{"compound": "W single atom on pristine 1H-phase MoSe2 monolayer, free-standing", "method": "r²SCAN+rVV10", "remark": "this method missed its lab check; the top is a crossing of two electronic states", "transition-state energy for penetration relative to the free atom [eV]": -1.32, "transition-state energy for passing through the sheet, relative to bulk W [eV]": 7.04}